Simulation summary

the midpoint of the slip by 1/6[11-2] on (111) in a random fcc Cu0.917In0.083 alloy, without segregation by PBEsol on r2SCAN geometries (remark: not checked against measurements) → γ$_{GSF}$ 132 mJ/m²
the midpoint of the slip by 1/6[11-2] on (111) in a random fcc Al0.917Ge0.083 alloy, without segregation by RPBE on r2SCAN geometries (remark: not checked against measurements) → γ$_{GSF}$ 114 mJ/m²
halfway point of 1/6[11-2] slip on the (111) plane in random fcc Cu$_{0.833}$Zn$_{0.167}$, segregation-free by r2SCAN (remark: not checked against measurements) → γ$_{GSF}$ 154 mJ/m²
body-centered cubic W$_{0.917}$Re$_{0.083}$ random alloy midway through 1/2[1-11] slip on the (110) plane, segregation-free by r2SCAN (remark: not checked against measurements) → γ$_{GSF}$ 1780 mJ/m²
half-way point of a 1/3[1-100] shear on the (0001) plane of a random hcp Ru$_{0.917}$Mo$_{0.083}$ alloy, segregation-free by RPBE on r2SCAN geometries (remark: not checked against measurements) → γ$_{GSF}$ 830 mJ/m²
half-way point of a 1/3[1-100] shear on the (0001) plane of a random hcp Ru$_{0.667}$Ir$_{0.333}$ alloy, segregation-free by r2SCAN (remark: not checked against measurements) → γ$_{GSF}$ 897 mJ/m²
the midpoint of the slip by 1/2[1-11] on (110) in a random bcc W0.917Ru0.083 alloy, without segregation by RPBE on r2SCAN geometries (remark: not checked against measurements) → γ$_{GSF}$ 1387 mJ/m²
halfway point of 1/6[11-2] slip on the (111) plane in random fcc Ag$_{0.75}$Zn$_{0.25}$, segregation-free by r2SCAN (remark: not checked against measurements) → γ$_{GSF}$ 80.0 mJ/m²
halfway point of 1/6[11-2] slip on the (111) plane in random fcc Cu$_{0.917}$Mg$_{0.083}$, segregation-free by PBEsol on r2SCAN geometries (remark: not checked against measurements) → γ$_{GSF}$ 155 mJ/m²
body-centered cubic Mo$_{0.5}$Ti$_{0.5}$ random alloy midway through 1/2[1-11] slip on the (110) plane, segregation-free by RPBE on r2SCAN geometries (remark: not checked against measurements) → γ$_{GSF}$ 783 mJ/m²
halfway point of 1/6[11-2] slip on the (111) plane in random fcc Al$_{0.917}$Ag$_{0.083}$, segregation-free by PBEsol on r2SCAN geometries (remark: not checked against measurements) → γ$_{GSF}$ 163 mJ/m²
the midpoint of the slip by 1/6[11-2] on (111) in a random fcc Au0.917Pd0.083 alloy, without segregation by PBEsol on r2SCAN geometries (remark: not checked against measurements) → γ$_{GSF}$ 112 mJ/m²
body-centered cubic W$_{0.5}$V$_{0.5}$ random alloy midway through 1/2[1-11] slip on the (110) plane, segregation-free by RPBE on r2SCAN geometries (remark: not checked against measurements) → γ$_{GSF}$ 1219 mJ/m²
halfway point of 1/6[11-2] slip on the (111) plane in random fcc Al$_{0.833}$Ag$_{0.167}$, segregation-free by r2SCAN (remark: not checked against measurements) → γ$_{GSF}$ 193 mJ/m²
halfway point of 1/6[11-2] slip on the (111) plane in random fcc Ag$_{0.75}$Cu$_{0.25}$, segregation-free by PBEsol on r2SCAN geometries (remark: not checked against measurements) → γ$_{GSF}$ 109 mJ/m²
halfway point of 1/6[11-2] slip on the (111) plane in random fcc Ag$_{0.917}$Zn$_{0.083}$, segregation-free by PBEsol on r2SCAN geometries (remark: not checked against measurements) → γ$_{GSF}$ 110 mJ/m²